DFT results

Crystal; Space group; Method; Remark; Mixing enthalpy with respect to F-43m UPdAu4 and F-43m UPtAu4 [meV per atom]
U-Pd-Pt-Au compound U4PdPt3Au16; P-43m, #215; r2SCAN meta-GGA; doubtful: it includes the strain energy of another functional's geometry; -57.42